Calculated properties

GGA-PBEsol predicts that CsRbK2PdPtTe4 (P1) has a hole mass (harmonic mean over directions) of 0.600 m_e and an energy of mixing from CsRbK2Pt2Te4 and CsRbK2Pd2Te4 in the C2 structure of 1.553 meV/atom.
HSE predicts that a neutral oxygen-site vacancy (v_O) (next to 3 V) in SrV2O5 (P21/m) (cell size N_atoms = 32) has a calculated widest gap near the Fermi level of 2.225 eV, a calculated gap between filled and empty levels of 2.225 eV, a net spin moment of the cell of 0.000 μB and a largest spin moment on one atom of 0.777 μB.
r²SCAN predicts that the (100) surface plane of Rh2Pd (I4/mmm) (thickness t = 4.0 Å) has a surface energy of 2.25 J/m².
GGA-PBEsol predicts that PdSn (P63/mmc) has a formation energy of -0.55 eV per atom.
r²SCAN predicts that the (110) surface plane of AuBi (Fm-3m) (thickness t = 10.3 Å) has a density of states within about 0.2 eV of the Fermi level of 0.608 states/eV per atom.
r²SCAN predicts that neutral silver on the magnesium site (Ag_Mg) in SrMgAgZn (R3m) (32 atoms per supercell, pure elements as reference) has a formation energy of 0.11 eV.
GGA-PBEsol predicts that a manganese-for-cadmium substitution (Mn_Cd) in chalcopyrite CdSnAs2 (1 of 8 replaced) has a substitution energy of 0.79 eV.
r²SCAN predicts that a neutral phosphorus-site vacancy (V_P) in KInP (C2/m) (cell size N_atoms = 36) has a calculated widest gap near the Fermi level of 0.459 eV and a calculated gap between filled and empty levels of 0.000 eV.